DFT results

Q: What does SCAN+rVV10 give for Hf2Ir2BiSb [P-4m2, No. 115]?
A: The theoretical direct gap E_g,dir is 0.482 eV.

Task: estimate the r2SCAN0+SOC result for NaTl3Br4 [Cmmm, No. 65] (under uniaxial strain of +2% in the [010] direction).
Answer: theoretical direct gap E_g,dir 3.350 eV